DFT results

## Y₂ZrN₃ [P3̄m1, #164], under 4 GPa pressure
r2SCAN meta-GGA results
lattice constant a: 3.345 Å
lattice constant c: 8.267 Å
density: 6.449 g/cm³
mean distance to the nearest neighbour: 2.344 Å
shortest distance from Y to its first shell of neighbours: 2.386 Å
longest distance from Y to its first shell of neighbours: 2.434 Å

## Sr₂MnSnO₆ [I4/m, #87], (001) biaxial strain, ε = -2.4%
HSE06 hybrid DFT results
lattice constant a: 5.376 Å
lattice constant c: 8.051 Å
density: 6.350 g/cm³
mean distance to the nearest neighbour: 2.027 Å
shortest distance from O to its first shell of neighbours: 1.862 Å
longest distance from O to its first shell of neighbours: 2.089 Å